[r2SCAN on HSE06 geometries] 4H-SiC, Ca substitutional on Si, 4H polytype, charge 0, spin 1, on the quasi-cubic site of Si, about Cs symmetry, nucleus: C with 3 Si at 1.81 to 1.82 Å and 1 Ca at 2.23 Å, 3.72 Å from the atom with the most spin (remark: in a test radical the isotropic part was over 25% off the all-electron value): isotropic ¹³C hyperfine coupling a = 11.4 MHz, axial ¹³C hyperfine coupling b (A∥ = a + 2b) = 9.10 MHz
[r2SCAN on HSE06 geometries] cubic diamond (C), Be-vacancy complex, charge -2, spin 1, about C3v symmetry, nucleus: C with 3 C at 1.51 to 1.53 Å and 1 Be at 1.73 Å, 2.96 Å from the atom with the most spin, mean of 3 alike (remark: in a test radical the isotropic part was over 25% off the all-electron value): isotropic ¹³C hyperfine coupling a = 17.5 MHz, axial ¹³C hyperfine coupling b (A∥ = a + 2b) = 3.51 MHz